First-principles data

GaAl4B3N8 [Cm], neutral Al vacancy (site 3 of 4), 48-atom cell / GGA-PBEsol (remark: doubtful: the cell isn't fully relaxed) / net spin magnetisation per cell 2.987 μ_B / largest local spin magnetic moment μ_spin 0.455 μ_B
In₂O₈SnTe [Cmmm, #65], aluminum-on-tin substitution, on 1 of 4 sublattice sites / GGA-PBEsol / net spin magnetisation per cell 0.925 μ_B / largest local spin magnetic moment μ_spin 0.156 μ_B
Ge₃Si₅ [P-4m2, #115], neutral hydrogen interstitial, 32 atoms per supercell / HSE (remark: doubtful) / net spin magnetisation per cell 0.250 μ_B / largest local spin magnetic moment μ_spin 0.040 μ_B
beta-CSi, vanadium-on-silicon substitution, on 1 of 27 sublattice sites / r²SCAN / net spin magnetisation per cell 1 μ_B / largest local spin magnetic moment μ_spin 0.831 μ_B
Na2AgPO4 [I-42m], neutral P vacancy, 32-atom cell / mBEEF / net spin magnetisation per cell 1 μ_B / largest local spin magnetic moment μ_spin 0.324 μ_B
MgScSnN3 [Cc], C substituting for N (next to 1 Mg, 2 Sc and 1 Sn), 1 in 24 / r²SCAN / net spin magnetisation per cell 1 μ_B / largest local spin magnetic moment μ_spin 0.514 μ_B
Hf₃O₈Ti [P-43m, #215], fluorine-on-oxygen substitution (3-fold site), on 1 of 16 sublattice sites / WC / net spin magnetisation per cell 1 μ_B / largest local spin magnetic moment μ_spin 0.453 μ_B
O₇P₂V [P1, #1], nitrogen-on-oxygen substitution (site 2 of 4), on 1 of 28 sublattice sites / DFT-LDA / net spin magnetisation per cell 3 μ_B / largest local spin magnetic moment μ_spin 1.086 μ_B
CaF₆Si [R-3, #148], neutral silicon vacancy defect, 32 atoms per supercell / r²SCAN+D3(BJ)-ATM / net spin magnetisation per cell 4 μ_B / largest local spin magnetic moment μ_spin 0.656 μ_B
ordered inverse spinel O₄TiZn₂, tellurium-on-zinc substitution (6-fold site), on 1 of 8 sublattice sites / PBEsol+SOC (remark: doubtful: the moment doesn't fit the electron count, so bands are partly filled on this k-mesh) / net spin magnetisation per cell 1.887 μ_B / largest local spin magnetic moment μ_spin 0.647 μ_B / maximum absolute site-resolved orbital moment m_orb 0.021 μ_B
Al₃InN₆Sc₂ [Pmm2, #25], zinc-on-aluminum substitution (site 3 of 3), on 1 of 12 sublattice sites / r²SCAN+rVV10 / net spin magnetisation per cell 1 μ_B / largest local spin magnetic moment μ_spin 0.170 μ_B
scheelite-type BaO₄W [I4₁/a, #88], gadolinium-on-barium substitution, x_Gd = 25% / r²SCAN / net spin magnetisation per cell 6 μ_B / largest local spin magnetic moment μ_spin 6.904 μ_B
Al₂B₃InN₆ [Cm, #8], neutral boron self-interstitial, 36 atoms per supercell / GGA-PBEsol (remark: doubtful: the moment doesn't fit the electron count, so bands are partly filled on this k-mesh) / net spin magnetisation per cell 0.700 μ_B / largest local spin magnetic moment μ_spin 0.062 μ_B
Br₄HgLi₂ [I-42m, #121], neutral lithium-on-mercury antisite defect, 35 atoms per supercell / r²SCAN+D4 / net spin magnetisation per cell 1 μ_B / largest local spin magnetic moment μ_spin 0.119 μ_B
Cs₂Hg₃I₈ [Cm, #8], neutral iodine vacancy defect (site 2 of 5), 26 atoms per supercell / r²SCAN / net spin magnetisation per cell 1 μ_B / largest local spin magnetic moment μ_spin 0.278 μ_B
wolframite-type MgWO4 [P2/c], Zr substituting for W, 1 in 4 / mBJ / net spin magnetisation per cell 2 μ_B / largest local spin magnetic moment μ_spin 0.762 μ_B
pyrochlore Mo₂O₇Y₂, chromium-on-molybdenum substitution, on 1 of 8 sublattice sites / HSE / net spin magnetisation per cell 16 μ_B / largest local spin magnetic moment μ_spin 2.691 μ_B
Al₂Cu₂S₃Te [C2, #5], antimony-on-tellurium substitution, on 1 of 4 sublattice sites / DFT-LDA (remark: doubtful) / net spin magnetisation per cell 0.000 μ_B / largest local spin magnetic moment μ_spin 0.000 μ_B
Cs2LiCoC6N6 [Fm-3m], neutral N-on-C antisite, 32-atom cell / DFT-LDA / net spin magnetisation per cell 1 μ_B / largest local spin magnetic moment μ_spin 0.652 μ_B
BaMnO₆W [P312, #149], neutral helium interstitial, 27 atoms per supercell / GGA-PBEsol / net spin magnetisation per cell 9 μ_B / largest local spin magnetic moment μ_spin 2.516 μ_B
Al₅As₄GaSb₂ [P3m1, #156], lead-on-aluminum substitution (site 2 of 5), on 1 of 20 sublattice sites / GGA-PBEsol (remark: doubtful: the moment doesn't fit the electron count, so bands are partly filled on this k-mesh) / net spin magnetisation per cell 0.556 μ_B / largest local spin magnetic moment μ_spin 0.065 μ_B
α-AgGaO₂, chromium-on-gallium substitution, x_Cr = 25% / AM05 / net spin magnetisation per cell 3 μ_B / largest local spin magnetic moment μ_spin 2.723 μ_B
Ba₃MoO₆ [C2/m, #12], phosphorus-on-oxygen substitution (4-fold site), on 1 of 18 sublattice sites / r²SCAN / net spin magnetisation per cell 1 μ_B / largest local spin magnetic moment μ_spin 0.514 μ_B
zinc-blende MgTe, silicon-on-tellurium substitution, on 1 of 16 sublattice sites / r²SCAN / net spin magnetisation per cell 2 μ_B
Sm3AlC [Pm-3m], neutral Al vacancy, 40-atom cell / GGA-PBEsol (remark: doubtful) / net spin magnetisation per cell 135.4 μ_B
Al₂O₃ [Pbcn, #60], tin-on-aluminum substitution, on 1 of 16 sublattice sites / r²SCAN+D3(BJ) (remark: doubtful: the cell isn't fully relaxed) / net spin magnetisation per cell 1 μ_B / largest local spin magnetic moment μ_spin 0.222 μ_B
ClSbSe [R-3m, #166], germanium-on-antimony substitution, on 1 of 8 sublattice sites / r²SCAN+D3(BJ) (remark: doubtful: the moment doesn't fit the electron count, so bands are partly filled on this k-mesh) / net spin magnetisation per cell 0.852 μ_B / largest local spin magnetic moment μ_spin 0.172 μ_B
Cu₂H₃KO₁₀S₂ [C2/m, #12], neutral copper self-interstitial, 36 atoms per supercell / AM05 (remark: doubtful: the run may have ended in a false, metastable or unconverged electronic or spin state) / net spin magnetisation per cell 0.432 μ_B / largest local spin magnetic moment μ_spin 0.496 μ_B
O₃PbSn [R-3c, #167], indium-on-tin substitution, on 1 of 6 sublattice sites / r²SCAN / net spin magnetisation per cell 1 μ_B / largest local spin magnetic moment μ_spin 0.125 μ_B
Cs2IrPdO6 [P-3m1], neutral O vacancy, 30-atom cell / r²SCAN+D3(BJ) (remark: not the ground state) / net spin magnetisation per cell 7 μ_B / largest local spin magnetic moment μ_spin 1.226 μ_B
2H-S₂Sn [P-3m1, #164], gold-on-tin substitution, on 1 of 9 sublattice sites / r²SCAN (remark: doubtful) / net spin magnetisation per cell 0.333 μ_B / largest local spin magnetic moment μ_spin 0.099 μ_B
ScAsO3 [R3m], Ge substituting for As, 1 in 7 / r²SCAN-L / net spin magnetisation per cell 1 μ_B / largest local spin magnetic moment μ_spin 0.327 μ_B